Computed values

Q: What does r²SCAN give for Fe1 Ge1 O1 S1 in P2_12_12_1?
A: The effective mass of electrons is 9.70 m_e.